DFT results

Within r²SCAN, intrinsic part, bands filled at 300 K, orthorhombic Si₂Te [Cmcm] is found to have a spin Hall conductivity in r2SCAN of 2 ħ/e S/cm and a spin Hall conductivity in r2SCAN with the spin along its own flow of 22 ħ/e S/cm. Within r²SCAN, intrinsic part, bands filled at 300 K, YTeSe [Cmcm] is found to have a spin Hall conductivity in r2SCAN of -21 ħ/e S/cm. orthorhombic CoPd₂Te₂ [Ibam] was studied in r²SCAN, intrinsic part, bands filled at 300 K, where its spin Hall conductivity in r2SCAN equals 180 ħ/e S/cm and its spin Hall conductivity in r2SCAN with the spin along its own flow equals 76 ħ/e S/cm. Within r²SCAN, intrinsic part, bands filled at 300 K, Nb5Si3 [I4/mcm] is found to have a spin Hall conductivity in r2SCAN of -607 ħ/e S/cm. Ti₂GeC MAX phase was studied in r²SCAN, intrinsic part, bands filled at 300 K, where its spin Hall conductivity in r2SCAN equals -102 ħ/e S/cm. Within r²SCAN, intrinsic part, bands filled at 300 K, tetragonal TiZn₂Al [P4/mmm] is found to have a spin Hall conductivity in r2SCAN of -5 ħ/e S/cm. Within r²SCAN, intrinsic part, bands filled at 300 K, hexagonal Sb₂Te is found to have a spin Hall conductivity in r2SCAN of 339 ħ/e S/cm and a spin Hall conductivity in r2SCAN with the spin along its own flow of 188 ħ/e S/cm. orthorhombic Hf₅Sn₂ [Ibam] was studied in r²SCAN, intrinsic part, bands filled at 300 K, where its spin Hall conductivity in r2SCAN equals -13 ħ/e S/cm and its spin Hall conductivity in r2SCAN with the spin along its own flow equals 18 ħ/e S/cm.